MgZnSe2 [P3m1], As(Se) (next to 4 Mg), 1 in 16
functional: DFT (PBE)
cell length a: 4.128 Å
cell parameter along the c axis: 13.72 Å
⟨d_NN⟩ (dopant site, 4-fold coordination): 2.606 Å
change in average atomic volume: 0.250 %

SnGeO4 [Cmmm], Cl(O) (next to 1 Ge and 2 Sn), 1 in 16
functional: DFT (PBEsol)
cell length a: 6.782 Å
b-axis length: 6.577 Å
cell parameter along the c axis: 3.114 Å
⟨d_NN⟩ (dopant site, 3-fold coordination): 2.362 Å
change in average atomic volume: 7.228 %

AlBP2 [C2/m], S substituting for P (next to 1 Al, 2 B and 1 P), 1 in 24
functional: rVV10
cell length a: 12.05 Å
b-axis length: 3.476 Å
cell parameter along the c axis: 6.239 Å
⟨d_NN⟩ (dopant site, 4-fold coordination): 2.315 Å
change in average atomic volume: 0.372 %

In2GaAlN4 [P3m1], Sn substituting for Al, 1 in 4
functional: DFT (PBEsol)
cell length a: 3.365 Å
cell parameter along the c axis: 11.03 Å
⟨d_NN⟩ (dopant site, 4-fold coordination): 2.133 Å
change in average atomic volume: 2.860 %